Calculated properties

1. CoRh (space group P-6m2, no. 187): DFT (r2SCAN) largest local moment 2.18 μ_B, saturation magnetisation μ_0M_s 1.27 T, absolute spin polarisation at the Fermi level 50 %, energy advantage of parallel spin alignment over the best alternative arrangement 62.8 meV per magnetic atom